Compound & Symmetry & Case & measured & Method & Remark & Result \\
\hline
Mg$_2$Ti & P6/mmm & - & - & rSCAN & doubtful: a missing or small moment may come from starting with too little spin, or none & DOS near E$_F$ (about ±0.2 eV) 1.275 states/eV per atom; ⟨v$_F$⟩ 2.388 10⁵ m/s \\
CuLaP & P6$_3$/mmc & - & - & TM & - & mean atomic volume 19.4 Å^3/atom \\
Ni$_2$PtMn & P4/mmm & - & - & HSE06 & - & softest optical mode frequency at q = 0 (negative if unstable) 143.8 cm⁻¹ \\
GaCsH$_4$ & F-43m & - & - & RPA@r²SCAN & - & heat of formation -0.24 eV per atom \\
Al$_3$Zn$_2$Sc & P6/mmm & - & - & HSE06 & - & heat of formation -0.11 eV per atom \\
La3YPSbBi2 & Pm & - & - & GGA-PBEsol & - & DOS near E$_F$ (about ±0.4 eV) 0.249 states/eV per atom; maximum phonon frequency at Γ (simulation cell) 208.2 cm⁻¹; E$_{mix}$ (ref. La$_4$PSbBi$_2$ and Y$_4$PSbBi$_2$, both P2/m) 3.851 meV per atom \\
SnCdGe$_2$As$_4$ & I-4 & - & - & r²SCAN & - & mean atomic volume 26.7 Å^3/atom \\
LiYCl4 & C2/m & +2% uniaxial strain along [010] & - & rVV10 & without LO-TO splitting & highest-frequency Γ mode without LO–TO splitting 298 cm⁻¹ \\
SnPd$_4$Y$_2$Si$_3$ & Amm2 & - & - & PET-OMat-S (machine-learned potential) & - & mean atomic volume 18.5 Å^3/atom \\
Na2SnZrTe4 & P2/m & - & - & PET-OMAD-S (machine-learned potential) & - & bulk modulus K 29 GPa \\
In$_2$TlRbCl$_4$ & P2/m & (010) plane strained biaxially by +3.6% & - & DD-RSH-CAM & - & calculated E$_g$ 3.74 eV \\
CaSr$_2$BaSe$_4$ & P2/m & -3% axial strain along [100] at fixed cross-section & - & LDA & - & calculated lowest direct bandgap 1.802 eV \\
Zn$_6$Ru & Fm-3m & - & - & HISS & - & DOS near E$_F$ (about ±0.2 eV) 0.315 states/eV per atom \\
Au2TeSe & Cmc21 & - & - & PET-MAD-S 1.6 (machine-learned potential) & - & G$_H$ 7.09 GPa; VRH-averaged elastic modulus E 19.82 GPa; maximum phonon frequency at Γ (simulation cell) 172.9 cm⁻¹; isotropic Poisson ratio (VRH) 0.398; longitudinal wave speed c$_L$ in a polycrystal 2.108 km s⁻¹; transverse acoustic velocity v$_T$ in polycrystalline form 0.869 km s⁻¹ \\
ScInNa$_2$SeS$_3$ & Pm & - & - & PBE0 & - & calculated lowest direct bandgap 2.985 eV \\
8H-SiC & P63mc & -1.5% uniaxial strain along [0001] & unstrained SiC (8H, P63mc): a = 3.079, c = 20.147 Å; unstrained SiC (phase not stated): density = 3.22 g/cm³ (298 K) & r²SCAN & - & a-axis lattice constant 3.082 Å; c 19.83 Å; volumetric mass density 3.265 g/cc; average nearest-neighbor distance ⟨d$_{NN}$⟩ 1.868 Å; minimum first-shell coordination distance d$_{min}$ of C 1.867 Å; maximum first-shell C–neighbour separation r$_{max}$ 1.883 Å \\
Al$_4$RuZr$_5$ & P4/mmm & - & - & GGA-PBEsol & - & mean atomic volume 18.5 Å^3/atom \\
Zr$_2$HfN$_2$ & Immm & - & - & HISS+SOC & - & calculated E$_g$ 0.00 eV \\
MnMg$_4$Se$_2$Te$_3$ & Imm2 & - & - & GGA-PBEsol & not the ground state; without LO-TO splitting & highest-frequency Γ mode without LO–TO splitting 297 cm⁻¹ \\
Al$_3$In$_2$As$_2$Sb$_3$ & Imm2 & - & - & LDA & doubtful: it includes the strain energy of another functional's geometry & heat of formation -0.18 eV per atom \\
PdCaF$_6$ & Fm-3m & - & - & SevenNet-0 (machine-learned potential) & - & G$_H$ 17.92 GPa; VRH-averaged elastic modulus E 48.43 GPa; C$_{11}$ 125.9 GPa; C$_{12}$ 18.25 GPa; C$_{44}$ 6.69 GPa; isotropic Poisson ratio (VRH) 0.351 \\
Zn$_5$MgS$_4$Se$_2$ & P3m1 & same cell size and shape as CdZn$_5$S$_4$Se$_2$ & - & LDA & - & calculated E$_g$ 1.38 eV \\
Al$_2$In$_3$PAs$_4$ & R3m & - & - & r²SCAN & doubtful: two programs disagree under PBEsol & c-axis κ$_{lat}$ at 300 K 13.78 W/(m K) \\
Th$_2$N$_2$Se & P-3m1 & -1% [1-100] uniaxial strain & - & PBEsol+SOC & - & mean atomic volume 19.6 Å^3/atom \\